r2SCAN meta-GGA gives Sr4Ru6O18Cl in I23, #197 a nearest-neighbour Ru–O distance of 1.94 Å, a nearest-neighbour Sr–O distance of 2.56 Å and a nearest-neighbour Sr–Cl distance of 2.97 Å.
r2SCAN+SOC predicts that Sr2ScNbO6 in P21/c, #14 has a hole-band spin splitting of 0.00 meV, a spin-splitting parameter α of the valence band of 0.00 eV Å, a spin-splitting energy ΔE (CB) of 0.00 meV and a linear spin-splitting coefficient of the conduction band of 0.00 eV Å.
r2SCAN meta-GGA predicts that Cu2ZnInS4 in I-42m, #121 has a shear modulus G of 26.5 GPa, an E of 71.4 GPa, a Poisson's ratio σ of 0.35, a density ρ of 4.57 g cm⁻³, an incompressibility K of 77.8 GPa and a Ranganathan–Ostoja-Starzewski anisotropy index of 1.1.
r2SCAN+rVV10 predicts that Tl5PaS5 in C2/m, #12 has a splitting of the top two valence bands of 0.02 eV.
r2SCAN meta-GGA predicts that half-Heusler YAuSn has an average Y Bader charge of 1.76 e, an average Au Bader charge of -1.56 e and an average Sn Bader charge of -0.20 e.
r2SCAN shifted to the HSE06 gap predicts that RuOF2 in P21/c has a static index of refraction (electronic only) of 2.50, a high-frequency relative permittivity of 6.25, a refractive index at a wavelength of 589 nm of 3.32, an optical birefringence (λ → ∞) of 0.926, a birefringence value (Δn) at λ = 589 nm of 1.922 and an E_onset (direct absorption, α = 1/μm) of 2.13 eV.
r2SCAN meta-GGA gives Sc6Ni2Pt in Immm, #71 a density of electronic states at εF of 0.95 per eV per atom.
r2SCAN+U predicts that Rb2UI6 in P21/c has a nearest-neighbour U–I distance of 3.01 Å and a nearest-neighbour Rb–I distance of 3.71 Å.